Calculated properties

TlKF2 (R-3m) / DFT-PBEsol / formation energy: -2.18 eV/atom
hexagonal Hf<sub>4</sub>ZnGaO<sub>2</sub> (P-6m2, #187) / SevenNet-0 (machine-learned potential) / volume: 15.5 Å³/atom
LiIBr₂ (P6₃/mmc, hexagonal) / DFT-HSE06 / elastic constant C44: -0.27 GPa
orthorhombic K<sub>2</sub>PbBiSb (Ima2, #46) / DFT-r2SCAN / volume: 43.0 Å³/atom